Computed values

| crystal | space group | case | functional | result |
|---|---|---|---|---|
| SrMn2F6 | P-31m | - | r²SCAN+U and HSE06 | highest polar LO phonon frequency 464 1/cm |
| trigonal CaInAlF6 | P312, #149 | CB electrons | r²SCAN with spin–orbit coupling | peak thermoelectric power factor per relaxation time at 300 K 12 ×10¹⁰ W/(m K² s); peak thermoelectric power factor per relaxation time at 600 K 27 ×10¹⁰ W/(m K² s); peak thermoelectric power factor per relaxation time at 900 K 38 ×10¹⁰ W/(m K² s) |